Simulation summary

When IrGa in P213 is calculated with r²SCAN, the density is 15.15 g/cm³, the energy above competing phases is 20 meV/atom and the cohesive energy is 5.40 eV/atom.

In the lab, Y2C3 (I-43d) shows a density of 5.09 g/cm³ (Pu2C3 type, X-ray density; prepared at 70 kbar, 1300 C, X-ray diffraction). When diyttrium tricarbide in I4̄3d, no. 220 is calculated with r²SCAN+rVV10, the density is 5.11 g/cm³, the energy above competing phases is 60 meV/atom, the cohesive energy is 6.79 eV/atom and the states at Fermi level is 0.25 per eV per atom.

We ran r²SCAN on ScW2Mo in P4/nmm and found that its density is 11.95 g/cm³, its energy above competing phases is 76 meV/atom, its cohesive energy is 6.33 eV/atom and its states at Fermi level is 0.55 per eV per atom.

We ran r²SCAN+rVV10 on AgAsSe₂ in P1̄, no. 2 and found that its density is 5.73 g/cm³, its energy above competing phases is 32 meV/atom and its cohesive energy is 3.02 eV/atom.

When BeSiAs₂ in Pna2₁, no. 33 is calculated with r²SCAN+rVV10, the density is 4.13 g/cm³, the energy above competing phases is 13 meV/atom and the cohesive energy is 3.99 eV/atom.

When ordered W₀.₅Mo₀.₅CoB in Pmn2₁, no. 31 is calculated with r²SCAN, the density is 11.52 g/cm³, the energy above competing phases is 1 meV/atom, the cohesive energy is 6.28 eV/atom and the states at Fermi level is 0.23 per eV per atom.

We ran r²SCAN+rVV10 on ScZr₅ZnSb in Pmm2, no. 25 and found that its density is 6.69 g/cm³, its energy above competing phases is 122 meV/atom, its cohesive energy is 5.12 eV/atom and its states at Fermi level is 0.95 per eV per atom.

When Zn₁₁VO₁₂ in R3, no. 146 is calculated with r²SCAN, the density is 5.55 g/cm³, the energy above competing phases is 61 meV/atom, the cohesive energy is 3.94 eV/atom and the states at Fermi level is 0.05 per eV per atom.

When Sr3Sc4O9 in R3 is calculated with r²SCAN, the density is 4.45 g/cm³, the energy above competing phases is 39 meV/atom and the cohesive energy is 6.47 eV/atom.

As measured, BaCu2SnS4 (trigonal, P31) has a density of 4.574 g/cm³ (single crystal, calculated from X-ray cell). We ran r²SCAN on barium copper tin sulfide in P3₁21, no. 152 and found that its density is 4.58 g/cm³, its energy above competing phases is -14 meV/atom and its cohesive energy is 4.08 eV/atom.

When PbLu₆Bi₉Te₂₄ in R3m, no. 160 is calculated with r²SCAN, the density is 7.23 g/cm³, the energy above competing phases is 38 meV/atom, the cohesive energy is 3.32 eV/atom and the states at Fermi level is 0.29 per eV per atom.

When Hf₅Si₄ in P4₁2₁2, no. 92 is calculated with r²SCAN, the density is 10.50 g/cm³, the energy above competing phases is 6 meV/atom, the cohesive energy is 6.45 eV/atom and the states at Fermi level is 0.51 per eV per atom.

We ran r²SCAN+U on Ni2Np7O16 in I41/amd and found that its density is 10.52 g/cm³ and its energy above competing phases is 96 meV/atom.

When Cu24AsSe6S5 in P1 is calculated with r²SCAN, the density is 6.45 g/cm³, the energy above competing phases is 39 meV/atom, the cohesive energy is 3.64 eV/atom and the states at Fermi level is 0.17 per eV per atom.

We ran r²SCAN on Co3NiIr2 in P-62m and found that its density is 14.17 g/cm³, its energy above competing phases is -11 meV/atom, its cohesive energy is 5.54 eV/atom and its states at Fermi level is 0.57 per eV per atom.

When NaTiW₅Si₁₂N₂₄ in Pm, no. 6 is calculated with r²SCAN+rVV10, the density is 5.74 g/cm³, the energy above competing phases is 44 meV/atom, the cohesive energy is 6.32 eV/atom and the states at Fermi level is 0.07 per eV per atom.

When Gd₄LuSc₃O₁₂ in P1̄, no. 2 is calculated with r²SCAN, the density is 6.70 g/cm³, the energy above competing phases is 50 meV/atom and the cohesive energy is 7.08 eV/atom.

We ran PBEsol on thallous telluride in Fm3̄m, no. 225 and found that its density is 7.88 g/cm³ and its states at Fermi level is 0.03 per eV per atom.

In the lab, BaCeO3 (Pnma) shows a density of 6.355 g/cm³ (perovskite type, X-ray cell volume). We ran r²SCAN on BaCeO3 in Pnma and found that its density is 6.30 g/cm³ and its cohesive energy is 6.33 eV/atom.

Experimentally, CaSiO3 (C2/c) has a density of 2.9 g/cm³ (pseudowollastonite). We ran r²SCAN on two-layer pseudowollastonite (monocalcium silicate) and found that its density is 2.92 g/cm³, its energy above competing phases is 17 meV/atom and its cohesive energy is 6.31 eV/atom.

We ran r²SCAN+rVV10 on Ba₂AlHF₆ in Pnma, no. 62 and found that its density is 4.18 g/cm³ and its cohesive energy is 5.13 eV/atom.

We ran r²SCAN on Li₃Ti₈N₁₂ in Cmmm, no. 65 and found that its density is 4.27 g/cm³, its energy above competing phases is 102 meV/atom, its cohesive energy is 5.86 eV/atom and its states at Fermi level is 0.20 per eV per atom.

When CrV₂MoN₅ in P6₃mc, no. 186 is calculated with r²SCAN, the density is 6.75 g/cm³, the cohesive energy is 5.53 eV/atom and the states at Fermi level is 0.277 per eV per atom.

We ran r²SCAN+rVV10 on Ga3Ge2As3 in I213 and found that its density is 5.30 g/cm³, its energy above competing phases is 84 meV/atom and its cohesive energy is 3.55 eV/atom.

We ran r²SCAN on Pd₂In₃ in P3̄m1, no. 164 and found that its density is 9.27 g/cm³, its energy above competing phases is -38 meV/atom, its cohesive energy is 3.63 eV/atom and its states at Fermi level is 0.27 per eV per atom.

When La2NiSiO6 in R-3 is calculated with r²SCAN, the density is 6.90 g/cm³, the energy above competing phases is 65 meV/atom and the cohesive energy is 6.47 eV/atom.

We ran r²SCAN+rVV10 on TaNCl₂ in C2/m, no. 12 and found that its density is 5.29 g/cm³, its energy above competing phases is 3 meV/atom and its cohesive energy is 5.46 eV/atom.

We ran r²SCAN on HgZn3S4 in Pmn21 and found that its density is 5.19 g/cm³, its energy above competing phases is 16 meV/atom and its cohesive energy is 2.87 eV/atom.

We ran r²SCAN on Sc3Co4Al8 in Fm-3m and found that its density is 4.47 g/cm³, its energy above competing phases is 21 meV/atom, its cohesive energy is 4.50 eV/atom and its states at Fermi level is 0.43 per eV per atom.

When Ni6GaGe2Sb in P3m1 is calculated with r²SCAN, the density is 8.59 g/cm³, the energy above competing phases is 31 meV/atom, the cohesive energy is 4.37 eV/atom and the states at Fermi level is 0.45 per eV per atom.

When CuAl₃ in P4/mmm, no. 123 is calculated with r²SCAN, the density is 4.12 g/cm³, the energy above competing phases is 63 meV/atom, the cohesive energy is 3.77 eV/atom and the states at Fermi level is 0.29 per eV per atom.

We ran r²SCAN on VP₂O₇ in I2₁2₁2₁, no. 24 and found that its density is 2.91 g/cm³, its energy above competing phases is 26 meV/atom and its cohesive energy is 5.54 eV/atom.